* amorphous SiO₂ with 4.1×10¹⁴ OH/cm², reaction O-H* + Ru(cymene)(chd) → O-Ru(chd)(cymene·H)* (Ru(cymene)(chd) = (1,3-cyclohexadiene)(p-cymene)ruthenium) at a full inhibitor layer of bis(dimethylamino)dimethylsilane (bound by SiMe2(NMe2)2 + H* → SiC4H12N* + C2H7N; 2.1 per nm²), less one molecule per cell,, 1.45 nm² supercell: r2SCAN+rVV10 (remark: not checked against measurements; one patch of a glass that a learned potential made; the reference layer relaxed to a lower form; the slab has a lower form) ΔETS (vs. separated reactants) 1.06 eV, barrier height measured from the adsorbed state 2.01 eV, transition-state destabilization by the inhibitor (positive if raised), inhibited minus uninhibited surface at their respective best sites 0.78 eV, reaction energy from the separated reactants to the adsorbed products 0.22 eV
* amorphous HfO₂ with 6.7×10¹⁴ OH/cm², reaction O-H* + Hf(OtBu)4 → O-Hf(OtBu)3* + tBuOH (Hf(OtBu)4 = tetrakis(tert-butoxo)hafnium) at a full inhibitor layer of butanethiol (bound by BuSH + OH* → C4H9S* + H2O; 3.3 per nm²), 1.19 nm² supercell: HSE06-D3(BJ)//r2SCAN+rVV10 (remark: not checked against measurements; a surface atom is drawn up, over an unknown barrier; an unconfirmed saddle; one patch of a glass that a learned potential made) ΔETS (vs. separated reactants) 0.51 eV, transition-state destabilization by the inhibitor (positive if raised), inhibited minus uninhibited surface at their respective best sites 2.64 eV
* amorphous Si3N4 with 4.3 NH2 and 4.3 NH per nm², reaction [C2H3O2]* + WCl5 → Cl* + [C2H3O2]WCl4 at a full inhibitor layer of acetic acid (bound by AcOH + NH2* → C2H3O2* + NH3; 4.3 per nm²), less one molecule per cell,, 1.16 nm² cell: rev-vdW-DF2//r2SCAN+rVV10 (remark: not checked against measurements; its edge-sharing tetrahedra may be unusually reactive; one patch of a glass that a learned potential made; the slab has a lower form) ΔETS (vs. separated reactants) 0.79 eV, barrier height measured from the adsorbed state 1.90 eV, reaction energy from the separated reactants to the adsorbed products -0.48 eV, ΔE, separated reactants → separated products -0.24 eV
* amorphous Al₂O₃ with 7.2×10¹⁴ OH/cm², reaction MoCl5 → MoCl4* + Cl* at a full inhibitor layer of hexafluoroacetylacetone (enol) (bound by Hhfac + OH* → C5HO2F6* + H2O; 2.7 per nm²), less one molecule per cell,, 1.11 nm² supercell: HSE06-D3(BJ)//r2SCAN+rVV10 (remark: not checked against measurements; one patch of a glass that a learned potential made; the slab has a lower form) ΔETS (vs. separated reactants) -0.36 eV, barrier height measured from the adsorbed state 0.48 eV, transition-state destabilization by the inhibitor (positive if raised), inhibited minus uninhibited surface at their respective best sites 1.60 eV